Calculated properties

| crystal | space group | method | remark | energy of mixing from MgLaTl and MgLaGa in the P-62m structure [meV/atom] |
|---|---|---|---|---|
| hexagonal Mg<sub>3</sub>La<sub>3</sub>Tl<sub>2</sub>Ga intermetallic | No. 174 | GGA-PBEsol | doubtful: it includes the strain energy of another functional's geometry | -0.908 |